Simulation summary

Q: What does HSE06 give for a complex of a substitutional tellurium dopant and a silicon vacancy in diamond cubic Si in Fd$\bar{3}$m, cubic (net spin 2 μB at charge 0 and 1 μB at charge -1) (remark: the spin is unsure)?
A: The (0/-1) acceptor level above the valence band is 0.94 eV and the (0/-1) acceptor level below the conduction band is 0.20 eV.

Task: estimate the PBE0-D3(BJ)//ωB97X-D3(BJ) result for gaseous MnCl(CO)3 (name: tricarbonylchloromanganese) (remark: not checked against measurements; the double hybrid and the other functionals disagree).
Answer: vertical ionization potential 9.30 eV and VDE of the anion 2.47 eV

Task: estimate the ωB97M-V//ωB97X-D3(BJ) result for the gas-phase dissociation Ni(dmamp) → Ni + dmamp (dmamp: 1-dimethylamino-2-methyl-2-propoxo) (remark: not checked against measurements; the double hybrid and the other functionals disagree).
Answer: bond strength (BDE, 0 K) 3.75 eV

Task: estimate the r2SCAN ΔSCF result for a Ga atom (neighbours O at 1.78, 1.84 and 1.91 Å; H at 1.67 Å; nearest metal Zn at 2.90 Å; 1.67 Å from the defect) at an O vacancy holding one H (charge -1; as H on metal; the missing O was bonded to 2 Ga and 2 Zn; nearest metals Zn at 1.9 Å, Ga at 2.1 Å, Ga at 2.1 Å, Zn at 2.2 Å and Zn at 3.2 Å) in amorphous Ga-Zn oxide (Ga:Zn = 1:1) (remark: not checked against measurements; a learned potential made the glass; metals trap two of the electrons, and in HSE06 such forms are almost never as stable as charge +1; without the cell's charged background, about 0.2 eV higher per unit of positive charge).
Answer: Ga 2p binding energy relative to the average for gallium in the defect-free film 0.16 eV

Q: What does PBEsol give for Ag at the Σ7 (321)[-111] symmetric tilt grain boundary in bcc Mo (one solute atom per 0.93 nm²) (remark: only its sign in r2SCAN was checked against measurements)?
A: The change in ideal work of separation per segregant atom, Rice-Wang thermodynamic model, segregant at its most favourable site on either fracture surface (negative if embrittling) is -1.39 eV.

Q: What does r²SCAN give for Cu interstitial in a-ZrSiO$_{4}$ (mean over cells' lowest sites) (remark: not checked against measurements; a learned potential made the glass)?
A: The (+2/+1) double donor level above the valence band is 1.50 eV.

Q: What does RPBE//r2SCAN+rVV10 give for the reaction B(CH3)3(g) → B(CH3)2* + CH3* (dissociative adsorption) at two neighbouring atoms of a step's edge (bare Si and bare Si) on bilayer-stepped 4H-SiC(000$\bar{1}$), otherwise H-saturated (2.62 nm² cell) (remark: r2SCAN+rVV10 missed its lab check on barriers; a spin crossing wasn't calculated)?
A: The E$_{a}$ (relative to the adsorbed state) is 0.35 eV and the reverse barrier height E$_{b}$,rev is 1.55 eV.

Q: What does a collision-limit estimate on CCSD(T)//PBE0-D3(BJ) give for the gas-phase reaction CuBr2 → CuBr + Br (remark: not checked against measurements; a large T1 diagnostic; the program warned about an electronic state)?
A: The upper bound on log10(k∞/s⁻¹) at 200 °C is -4.9, the upper bound on log10(k∞/s⁻¹) at 300 °C is -1.2 and the upper bound on log10(k∞/s⁻¹) at 400 °C is 1.4.

Task: estimate the ωB97M(2)//PBE0-D3(BJ) result for the gas-phase reaction SeH(SiMe3) → SeH + SiMe3.
Answer: bond dissociation enthalpy at 298 K 351.3 kJ/mol

Q: What does PBEsol on HSE06 geometries give for phosphorus on the oxygen site in rock-salt MgO (charge +1, spin 1, about D3d symmetry, nucleus: P with 6 Mg at 2.35 Å, part of the defect and with the most spin) (remark: the isotropic part lacks core polarization; in a test radical the isotropic part was over 25% off the all-electron value)?
A: The ³¹P isotropic hyperfine interaction a$_{iso}$ is 50.4 MHz and the anisotropic part of the ³¹P hyperfine tensor, (A∥ − a$_{iso}$)/2 is -118 MHz.

Q: What does r2SCAN with half a core hole give for an O atom (of a hydroxyl; neighbours In at 2.14 Å (which has 6 O), In at 2.17 Å (5 O); H at 0.967 Å; 0.97 Å from the defect) at interstitial H (charge +1; as a hydroxyl; nearest metals In at 2.6 Å, In at 2.7 Å, Ga at 3.0 Å, Ga at 3.1 Å and Zn at 3.1 Å) in low-density amorphous InGaZnO$_{4}$ (5.24 g/cm³) (remark: such values missed their lab check; a learned potential made the glass)?
A: The O K-edge absorption onset shift relative to the same atom without the defect is 2.25 eV and the O K-edge absorption centroid shift relative to the same atom without the defect is 1.19 eV.

Task: estimate the r2SCAN-D4/SMD//B3LYP-D4 result for Si-C bond breaking in the Si(OH)$_{3}$-CH$_{2}$SiH$_{3}$ model cluster for SiC or SiCO (etch species: NH$_{2}$O⁻, solvent: water) (3 further explicit waters, etchant at 1 mol/L, associative path) (remark: this method missed its lab check; the change with temperature is unreliable; B3LYP-D4 and ωB97M-V disagree, so the saddle may be misplaced).
Answer: lg(k/s⁻¹) per bond from Eyring theory at 80 °C and c(etchant) = 1 mol/L -6.0

Task: estimate the r2SCAN+rVV10 result for the band of the C-H stretch of CH bonded to three C (mixed with the motion of the slab's own bonds; 16 modes per cell) on diamond(111), with one H on each top C atom (0.9 nm² cell).
Answer: mean bond length ⟨r⟩ of the stretching bonds 1.106 angstrom and bond-projected interatomic force constant in Cartesian coordinates 26.4 eV/Å²

Q: What does r2SCAN+rVV10 give for a Si atom (in ClSi; bonded to Cl, and to 3 O of the surface) of the adsorbed product of the step O-H* + (O)2SiCl2* → (O)3SiCl* + HCl (earlier: SiCl4 binds at O-H and loses Cl as HCl, then the grafted group loses Cl as HCl to another O-H) on a-SiO$_{2}$ functionalized with OH at 4.1 groups/nm² (coverage 0.69 per nm²) (remark: one small patch, and a learned potential made the glass; the surface is metastable, as it has a lower form; the product may have lower forms)?
A: The d_Si-Cl is 2.03 angstrom, the shortest Si–O_surf bond distance is 1.64 angstrom, the maximum Si–O bond distance to the substrate is 1.65 angstrom and the perpendicular height above the outermost heavy atom of the adsorbate-free substrate is -0.3 angstrom.

Task: estimate the rev-vdW-DF2 with HSE06 band edges result for strontium on the zirconium site in polar orthorhombic O$_{2}$Zr (with the pure elements as reservoirs) (remark: not checked against measurements).
Answer: defect formation energy with E$_{F}$ halfway between the VBM and CBM 3.63 eV and energetically most favorable charge state, Fermi level halfway between VBM and CBM -2 e

Q: What does rev-vdW-DF2 give for PF$_{3}$* on I-precovered Rh(111), 4.0 I nm⁻² (1.01 nm² cell) (remark: this method missed its lab check on clean surfaces)?
A: The energy of adsorption (negative = exothermic) is -1.71 eV and the weakening of adsorption relative to the clean surface (positive if weaker) is 0.10 eV.

Q: What does RPBE on r2SCAN+rVV10 geometries give for an Rh adatom on monolayer 1H-MoS$_{2}$ (free-standing, one S vacancy in the upper face) under 2% biaxial tension (remark: the same calculation in r2SCAN+rVV10 missed its lab check)?
A: The depth of the deepest binding site below the free-atom energy (positive if bound) is 4.07 eV, the transition-state energy for penetration relative to the free atom is -0.27 eV, the energy of the most strongly bound site measured from the adatom state on the pristine sheet is -1.60 eV and the ΔE$_{TS}$ for passing through the sheet (ref. adatom on pristine sheet) is 2.19 eV.

Q: What does rev-vdW-DF2 give for the reaction Al(EtCp)Cl2* → AlCl2* + (EtCp)* on Al/Ni-terminated NiAl(110) (remark: this method missed its lab check; the saddle has no imaginary mode on a rigid slab)?
A: The activation barrier relative to the adsorbed reactant is 0.34 eV and the apparent activation energy relative to the gas-phase reactant is -1.39 eV.

Task: estimate the r2SCAN+rVV10 result for the reaction C5H14NSi* + NH3 → SiMe3(NMe2) + NH2* at a full inhibitor layer of (dimethylamino)trimethylsilane (bound by SiMe3(NMe2) → SiC5H14N* + ½ H2; 2.0 per nm²) on bare tungsten(110) (1.48 nm² cell) (remark: this method missed its lab check on layers' densities and losses; includes a rearrangement of the surface).
Answer: activation energy E$_{a}$ referenced to the adsorbed state 1.09 eV

Q: What does PBE0-D3(BJ)/SMD//B3LYP-D4 give for silicon nitride Si-N hydrolysis (aqueous, H$_{2}$PO$_{4}$⁻-assisted, cluster model Si(NH$_{2}$)$_{2}$(OH)-NHSiH$_{3}$) (3 further explicit waters, etchant at 1 mol/L, associative path) (remark: this method missed its lab check; in ωB97M-V/SMD it lies below a neighboring minimum, so is no barrier from that side)?
A: The TS4 Gibbs energy ΔG referenced to the separate reactants at 25 °C (transfer of hydrogen) is -26.0 kJ/mol.

Q: What does HSE06 give for Pca2₁ HfO$_{2}$ with 3.12% Sr on cation sites, compensated by vacancies on 1.56% of O sites (stress-free, one quasi-random Hf31SrO63 cell, single domain, axis 1 the long one and 3 along the polarization as counted from fluorite) (remark: not checked against measurements)?
A: The elastic constant C$_{11}$ is 360 GPa, the elastic constant C$_{22}$ is 396 GPa, the elastic constant C$_{33}$ is 395 GPa, the elastic constant C$_{23}$ is 126 GPa, the elastic constant C$_{13}$ is 104 GPa and the elastic constant C$_{12}$ is 136 GPa.

Task: estimate the a mean-field microkinetic model on r2SCAN+rVV10//rev-vdW-DF2 (worse than guessing on published processes) result for thermal ALD of TiSi2 on Si-terminated C54-TiSi2(111) from TiCpCl3, then Si2Cl6, then H2 (doses: 10 Pa for 2 s then 100 Pa for 10 s then 100 Pa for 10 s, with 5 s purges) (remark: this model missed its lab check; the model has no sink for the precursor's carbon, so any that stays limits growth; saturation is unsure, as dense layers rebuild the surface; no growth of TiSi2, with solid SiC favoured; that may be false, as this functional puts deposition too far uphill; not yet steady).
Answer: net Si GPC at 400 °C 0.011 atoms/nm² and net Ti GPC at 400 °C 0.00 atoms/nm²

Task: estimate the r2SCAN+rVV10 result for wurtzite Ga$_{0.75}$Sc$_{0.25}$N with 4.17% Gd on the cation sublattice (stress-free, one quasi-random Ga34Sc12Gd2N48 cell, lowest unconstrained path found for polarization reversal in 48 formula units) (remark: 4f levels left out).
Answer: cell volume per cation at the saddle point 24.97 Å3, c/a ratio at the saddle point 1.578 and calculated VBM–CBM gap (at the transition state) 2.39 eV

Task: estimate the transition-state theory on optB88-vdW//r2SCAN+rVV10 result for tetrakis(dimethylamido)hafnium adsorbed on a full inhibitor layer of 2,2,6,6-tetramethyl-3,5-heptanedione (enol) (bound by Hthd + NH2* → C11H19O2* + NH3; 1.7 per nm²) on amorphous Si3N4 with 4.3 NH2 and 4.3 NH per nm² (1.16 nm² cell, gas at 10 Pa) (remark: not checked against measurements; one patch of a glass that a learned potential made; the slab has a lower form; with estimated vibrations).
Answer: log10 of the equilibrium fractional coverage by the intact molecule at 250 °C, ignoring reactions -7.2

Q: What does r2SCAN + Boltzmann transport with a constant mean free path give for the Li-In compound Li$_{5}$In$_{4}$ in P$\bar{3}$m1, trigonal (r2SCAN structure) (remark: not checked against measurements)?
A: The orbital magnetoresistance with the field perpendicular to the current (three-axis average, field × mean free path = 100 T nm) is 1.7 %, the orbital magnetoresistance with the field perpendicular to the current (three-axis average, field × mean free path = 1000 T nm) is 34 %, the longitudinal orbital MR (three-axis average, field × mean free path = 100 T nm) is 0.86 % and the longitudinal orbital MR (three-axis average, field × mean free path = 1000 T nm) is 27 %.

Q: What does HSE06 ΔSCF on r2SCAN+rVV10 geometries give for a surface Hf atom (bonded to 5 O, and to S of the adsorbate; 0.8 Å below the adsorbate-free surface's top heavy atom) beside reacted EtSH (split into C2H5S (on Hf) and H (on O)) on clean m-HfO$_{2}$(001) (coverage 0.95 per nm²) (remark: its lab check passed, but had no case like this; the surface is metastable, as it has a lower form; other products may be lower; less sure for a transition metal in a compound)?
A: The hafnium 4f7/2 core-electron binding energy shift (ΔCEBE) from the same level in the substrate is -0.17 eV.

Task: estimate the r²SCAN result for an In atom (bonded to 5 O; 3.92 Å from the defect) at an O vacancy holding two H (charge 0; as two H on metals; the missing O was bonded to 2 In and 1 Ga; nearest metals Ga at 1.9 Å, In at 2.1 Å, In at 2.2 Å, Ga at 3.6 Å and In at 3.7 Å) in amorphous In-Ga-O with In:Ga = 1:1 (remark: such values missed their lab check, which had only other elements; a learned potential made the glass; the sign means little, as η is near 1).
Answer: ¹¹⁵In quadrupolar coupling constant C_Q 152 MHz and asymmetry parameter η of the electric field gradient tensor 0.95

Task: estimate the HSE06 result for copper on the aluminum site in α-Al$_{2}$O$_{3}$ (charge 0, spin 1, about C3 symmetry, nucleus: Al with 6 O at 1.86 to 1.97 Å, 2.79 Å from the atom with the most spin, mean of 3 alike) (remark: the isotropic part lacks core polarization).
Answer: ²⁷Al isotropic hyperfine coupling constant -4.04 MHz and axial hyperfine coupling constant b of ²⁷Al with A∥ = a + 2b 0.61 MHz

Q: What does scalar-relativistic r2SCAN give for a pair of neutral V and Co atoms in vacuum (lowest electronic state found, relative to the separate atoms) (remark: not checked against measurements; r2SCAN's free V atom has a configuration that isn't the lowest in CCSD(T); r2SCAN's free Co atom has a configuration that isn't the lowest in CCSD(T))?
A: The energy relative to the separated atoms at R = 0.8 Å is 162.9 eV, the energy relative to the separated atoms at R = 0.9 Å is 94.18 eV, the energy relative to the separated atoms at R = 1 Å is 53.70 eV, the energy relative to the separated atoms at R = 1.1 Å is 29.46 eV, the energy relative to the separated atoms at R = 1.2 Å is 15.03 eV and the energy relative to the separated atoms at R = 1.3 Å is 6.864 eV.

Task: estimate the r2SCAN + transition-state theory result for an intact H$_{2}$ molecule in the interstitial space of amorphous In–Ga–Zn oxide (In/Ga/Zn = 1/1/4) (mean over sites beside voids) (remark: a learned potential made the glass; not checked against measurements).
Answer: log10 of the lowest-barrier hop rate per second, H$_{2}$ → H on metal + hydroxyl, charge 0, 100 °C 7.8, log10 of the lowest-barrier hop rate per second, H$_{2}$ → H on metal + hydroxyl, charge 0, 250 °C 9.0 and log10 of the lowest-barrier hop rate per second, H$_{2}$ → H on metal + hydroxyl, charge 0, 400 °C 9.7

Task: estimate the r²SCAN result for non-crystalline Al$_{60}$Ti$_{40}$ (without spin, neighbours within 0.45 Å of the summed covalent radii) (remark: a learned potential made the glass).
Answer: mean number of Al nearest neighbors per Al atom 3.84, average number of Ti atoms in the first coordination shell of Al 5.49, average number of Al atoms in the first coordination shell of Ti 8.24 and mean number of Ti nearest neighbors per Ti atom 4.68

Task: estimate the transition-state theory on r2SCAN+rVV10 result for the reaction O-[C3H9Si]* + MoCl5 → O-MoCl4* + [C3H9Si]Cl at a full inhibitor layer of (dimethylamino)trimethylsilane (bound by SiMe3(NMe2) + H* → SiC3H9* + C2H7N; 3.4 per nm²), less one molecule per cell, on amorphous TiO$_{2}$ with 4.1 OH per 100 Å² of surface (1.46 nm² cell, gas at 10 Pa) (remark: not checked against measurements; from a constrained structure, not a true saddle; one patch of a glass that a learned potential made; the separated products may be too high; the true top may be higher; with estimated vibrations).
Answer: base-10 logarithm of the per-site net rate in s⁻¹ at 250 °C, assuming no competing reactions 4.1, base-10 logarithm of the per-site net rate in s⁻¹ at 400 °C, assuming no competing reactions 3.9 and base-10 logarithm of the per-site net rate in s⁻¹ at 550 °C, assuming no competing reactions 3.2